First-principles data

ωB97X-D3(BJ) run on gas-phase reaction CH3CH2OH + Si(OH)3(Si(OH)3) → SiH(OH)3 + Si(OH)3(OCH2CH3), second reactant: a molecular model of an oxygen vacancy, which is an Si-Si bond; surface modeled: silica finished: newly formed H–Si bond distance in product 1 = 1.48 Å, MBO of the newly formed H–Si bond in product 1 = 0.96, Si-O bond length in the second product (bond formed by the reaction) = 1.63 Å, Si-O Mayer BO (bond formed, product 2) = 1.21, Hirshfeld partial charge q(Si) in the second product = 0.56 e